DFT results

Crystal; Space group; Case; Theory; Remark; Result
hexagonal lanthanum oxysulfide; -; -1% strain applied along the [1-100] axis; r2SCAN; -; calculated band gap 3.36 eV
Ni3VSe4; P-42m; -; PBEsol+DMFT; -; "largest lasting moment of a d shell in the paramagnet 0.266 μB; largest instantaneous moment of a d shell 1.891 μB; mass enhancement of the quasiparticles 1.590"
zinc silicate-II; -; -3% [001] uniaxial strain, lateral dimensions fixed; rigid-ion Morse (force field); -; "energy relative to the unstrained cell 6.758 meV/atom; uniaxial stress, positive in tension -6.484 GPa"
YBi2S4Cl; C2/m; -; optB88-vdW; doubtful: it includes the strain energy of another functional's geometry; energy of formation -1.21 eV per atom
Al2AuCuSe4; I-4; pressurized to 2 GPa; LDA; -; hole mass (harmonic mean over directions) 0.257 m_e
Cs5HF4; C2/m; -; r2SCAN; -; "lattice constant a 14.24 Å; lattice constant b 4.287 Å; lattice constant c 10.53 Å; density 4.405 g/cm³; mean distance to the nearest neighbour 3.014 Å; β of the conventional cell 119.6 °"
Cd3ZnTeSe3; R3m; -; PBE0-1/3; -; calculated band gap 2.63 eV
SnCd2Sr3Ge; C2/m; -; r2SCAN; -; volume 32.1 Å³ per atom
Ni4PtPd2Fe; Pmmm; -; PET-OMat-S (machine-learned potential); -; volume 12.8 Å³ per atom
CuAuRb2Te2; C2/m; -; mBEEF; -; volume 40.3 Å³ per atom
hemusite (MoSnCu6S8); -; +3.6% shear, axes [110] and [001]; HSE06; -; "calculated smallest direct gap 1.780 eV; hole mass (harmonic mean over directions) 0.691 m_e; energy relative to the unstrained cell 2.432 meV/atom; shear stress 1.079 GPa"
Au2Pd7; P-31m; -; LDA; -; density of states within about 0.2 eV of the Fermi level 1.553 states/eV per atom
Bi2NiMn6; P-62m; -; r2SCAN; "not the ground state; doubtful: it relaxed to a cell whose proportions differ from the given one's by over 8%"; "density of states within about 0.2 eV of the Fermi level 0.771 states/eV per atom; spin polarisation near the Fermi level -52.08 %; largest spin moment on one atom 4.153 μB"
Al2Ca3P4; C2/c; -; PET-OMat-S (machine-learned potential); -; bulk modulus 57 GPa
Zn6Ba5; P-6m2; -; HSE06; -; volume 32.3 Å³ per atom
ZnPt2CaSi; P4/nmm; -; r2SCAN; -; "density of states within about 0.2 eV of the Fermi level 0.416 states/eV per atom; elastic constant C11 152.1 GPa; elastic constant C12 72.06 GPa; elastic constant C13 122.2 GPa; elastic constant C33 177.8 GPa; elastic constant C44 42.46 GPa"
Al4GaIn3SbAs7; Pm; -; rSCAN; -; calculated smallest direct gap 0.425 eV
Ag2In2STe3; C2; -; PBEsol; -; volume 30.4 Å³ per atom
C2H6Cd; P21/c; -; HSE06+D3; -; "lattice constant a 7.320 Å; lattice constant b 7.529 Å; lattice constant c 8.135 Å; density 2.414 g/cm³; mean distance to the nearest neighbour 1.208 Å; β of the conventional cell 119.0 °"
Ag2SbInSe4; Ama2; -; B1WC; -; calculated band gap 0.73 eV
silver(III) oxide (Ag2O3); Fdd2; +2.25% shear, axes [010] and [001]; r2SCAN; -; "energy relative to the unstrained cell 1.065 meV/atom; shear stress 1.213 GPa"
Ga2AlIn3As3Sb3; P31m; -; r2SCAN; -; "elastic constant C33 118.7 GPa; elastic constant C44 24.23 GPa; Poisson's ratio (Hill average) 0.268; Vickers hardness (empirical estimate) 4.608 GPa; longitudinal speed of sound in a polycrystal 4.262 km/s; transverse speed of sound in a polycrystal 2.401 km/s"
RuY; Pm-3m; -; WC; -; calculated band gap 0.00 eV
AlAgPtSc; F-43m; using the ScPtCuAl cell parameters; HSE06; -; calculated band gap 0.00 eV